glassy Si0.78B0.22O0.3N1.06 was studied in r2SCAN with HSE06's shift (remark: a learned potential made the glass), where its calculated optical gap E_opt from Tauc extrapolation equals 4.69 eV and its refractive index at a wavelength of 633 nm equals 1.921.
Within r²SCAN, glassy Se66Ge34 (remark: a learned potential made the glass) is found to have a DC dielectric constant of 8.95.
glassy Si0.8B0.2O0.95N0.63 was studied in r2SCAN+rVV10 (remark: a learned potential made the glass), where its ρ equals 2.539 g cm⁻³, its Young's modulus (Y) equals 129 GPa, its mean cation coordination number equals 3.79, its average distance between bonded atoms equals 1.638 Å and its energy of formation equals -2.05 eV/atom.
Within r2SCAN+rVV10, glassy Ta2O5–Bi2O3–Nb2O5 (50 mol% Ta2O5, 35 mol% Bi2O3, 15 mol% Nb2O5) (remark: a learned potential made the glass) is found to have a ρ of 7.536 g cm⁻³, a Young's modulus (Y) of 70.0 GPa, a mean cation coordination number of 5.76, an average distance between bonded atoms of 2.102 Å and an energy of formation of -2.55 eV/atom.
Within r2SCAN+D3, amorphous Sb24Si11.5Ga10S54.5 (remark: a learned potential made the glass) is found to have a ΔE_f of -0.435 eV/atom.
Within r²SCAN, amorphous Ti58Mo24Si12W6 (remark: a learned potential made the glass) is found to have a ρ of 6.662 g cm⁻³, an average atomic coordination of 12.4, an average distance between bonded atoms of 2.860 Å and an energy of formation of -0.0823 eV/atom.
Within r2SCAN with HSE06's shift, glassy Si0.69Y0.31O0.63N0.81 (remark: a learned potential made the glass) is found to have a calculated optical gap E_opt from Tauc extrapolation of 4.30 eV and a refractive index at a wavelength of 633 nm of 1.980.
amorphous Ge25Se55Te20 was studied in r2SCAN+rVV10 (remark: a learned potential made the glass), where its ρ equals 4.431 g cm⁻³, its Young's modulus (Y) equals 15.2 GPa, its average atomic coordination equals 2.52, its average distance between bonded atoms equals 2.447 Å and its energy of formation equals -0.122 eV/atom.
glassy C33N18Si49 (2.847 g/cm3) was studied in r2SCAN+rVV10 (remark: a learned potential made the glass), where its Young's modulus (Y) equals 283 GPa, its average distance between bonded atoms equals 1.887 Å, its energy of formation equals -0.222 eV/atom and its hydrostatic pressure equals -8.2 GPa.
Within r2SCAN with HSE06's shift, glassy Si0.94Ca0.06O0.78N0.78 (remark: a learned potential made the glass) is found to have a calculated optical gap E_opt from Tauc extrapolation of 5.23 eV and a refractive index at a wavelength of 633 nm of 1.763.
Within r2SCAN+rVV10, glassy C92H8 (2.458 g/cm3) (remark: a learned potential made the glass) is found to have a Young's modulus (Y) of 352 GPa, an average atomic coordination of 3.22, an average distance between bonded atoms of 1.456 Å, an energy of formation of 0.543 eV/atom and a hydrostatic pressure of 2.6 GPa.
melt-quenched amorphous Fe60Co20B15Ta5 was studied in r²SCAN (remark: a learned potential made the glass), where its ρ equals 8.408 g cm⁻³, its average atomic coordination equals 12.4, its average distance between bonded atoms equals 2.515 Å and its energy of formation equals 0.0375 eV/atom.
glassy HfO2–Lu2O3–SiO2 (79.3 mol% HfO2, 8.7 mol% Lu2O3, 12 mol% SiO2) was studied in r²SCAN (remark: a learned potential made the glass), where its DC dielectric constant equals 15.7.
Within r2SCAN+rVV10, glassy SiO2–K2O–MgO (71.8 mol% SiO2, 17.6 mol% K2O, 10.6 mol% MgO) (remark: a learned potential made the glass) is found to have a ρ of 2.303 g cm⁻³, a Young's modulus (Y) of 44.6 GPa, a mean cation coordination number of 4.87, an average distance between bonded atoms of 2.188 Å and an energy of formation of -2.85 eV/atom.
glassy HfO2–Lu2O3 (71.8 mol% HfO2, 28.2 mol% Lu2O3) was studied in r²SCAN (remark: a learned potential made the glass), where its DC dielectric constant equals 17.5.
Within r2SCAN+rVV10, glassy Hf0.83Lu0.12Al0.05O0.77N0.77 (remark: a learned potential made the glass) is found to have a ρ of 9.729 g cm⁻³, a Young's modulus (Y) of 159 GPa, a mean cation coordination number of 5.72, an average distance between bonded atoms of 2.136 Å and an energy of formation of -2.68 eV/atom.
glassy La2O3-HfO2-ZrO2 (molar ratio 63.9:23:13.1) was studied in r2SCAN+rVV10 (remark: a learned potential made the glass), where its ρ equals 6.585 g cm⁻³, its Young's modulus (Y) equals 84.6 GPa, its mean cation coordination number equals 6.47, its average distance between bonded atoms equals 2.391 Å and its energy of formation equals -3.71 eV/atom.
glassy MgO–SiO2–B2O3–Al2O3 (45 mol% MgO, 36.7 mol% SiO2, 11.2 mol% B2O3, 7.1 mol% Al2O3) was studied in r2SCAN+rVV10 (remark: a learned potential made the glass), where its ρ equals 2.656 g cm⁻³, its Young's modulus (Y) equals 85.6 GPa, its mean cation coordination number equals 4.17, its average distance between bonded atoms equals 1.788 Å and its energy of formation equals -2.93 eV/atom.
Within r2SCAN with HSE06's shift, glassy Te45As40Se15 (remark: a learned potential made the glass; this method failed a lab check: Tauc gap, between like materials) is found to have a calculated optical gap E_opt from Tauc extrapolation of 0.838 eV.
Within r²SCAN, amorphous Sb23Ge15Se42Te20 (remark: a learned potential made the glass) is found to have a DC dielectric constant of 19.9.
glassy Ge40Se60 was studied in r2SCAN with HSE06's shift (remark: a learned potential made the glass), where its refractive index at a wavelength of 1550 nm equals 2.819.
Within r²SCAN, glassy SiO2–Al2O3 (78.8 mol% SiO2, 21.2 mol% Al2O3) (remark: a learned potential made the glass) is found to have a DC dielectric constant of 4.57.
Within r2SCAN+rVV10, glassy TiO2–Nb2O5–HfO2 (76.2 mol% TiO2, 10.5 mol% Nb2O5, 13.3 mol% HfO2) (remark: a learned potential made the glass) is found to have a ρ of 4.793 g cm⁻³, a Young's modulus (Y) of 116 GPa, a mean cation coordination number of 5.73, an average distance between bonded atoms of 1.970 Å and an energy of formation of -3.25 eV/atom.
amorphous Ge21Se79 was studied in r2SCAN with HSE06's shift (remark: a learned potential made the glass), where its refractive index at a wavelength of 1550 nm equals 2.452.
Within r2SCAN with HSE06's shift, amorphous Si50Al43B7 oxynitride with 12% N (remark: a learned potential made the glass) is found to have a calculated optical gap E_opt from Tauc extrapolation of 6.15 eV and a refractive index at a wavelength of 633 nm of 1.599.
glassy B2O3–SiO2–Al2O3–CaO (35.2 mol% B2O3, 50.7 mol% SiO2, 5.6 mol% Al2O3, 8.5 mol% CaO) was studied in r²SCAN (remark: a learned potential made the glass), where its DC dielectric constant equals 4.34.
glassy SiO2–Na2O (85.7 mol% SiO2, 14.3 mol% Na2O) was studied in r²SCAN (remark: a learned potential made the glass), where its DC dielectric constant equals 5.34.
glassy Se48As40Te12 was studied in r2SCAN+D3 (remark: a learned potential made the glass), where its ΔE_f equals 0.00695 eV/atom.
Within r2SCAN+rVV10, a-Si-B-Al-Y-O-N (cation ratio Si:B:Al:Y = 71:13:8:8, N/(N+O) = 0.4) (remark: a learned potential made the glass) is found to have a ρ of 2.832 g cm⁻³, a Young's modulus (Y) of 123 GPa, a mean cation coordination number of 4.06, an average distance between bonded atoms of 1.753 Å and an energy of formation of -2.16 eV/atom.
glassy PbO-TeO2 (molar ratio 10:90) was studied in r2SCAN with HSE06's shift (remark: a learned potential made the glass), where its calculated optical gap E_opt from Tauc extrapolation equals 3.56 eV and its refractive index at a wavelength of 633 nm equals 2.217.
glassy B18H48N18Si16 (2.170 g/cm3) was studied in r2SCAN with HSE06's shift (remark: a learned potential made the glass; this method failed a lab check: refractive index), where its refractive index at a wavelength of 633 nm equals 2.321.
melt-quenched amorphous Ti56W39B5 was studied in r²SCAN (remark: a learned potential made the glass), where its ρ equals 10.14 g cm⁻³, its average atomic coordination equals 12.4, its average distance between bonded atoms equals 2.859 Å and its energy of formation equals 0.153 eV/atom.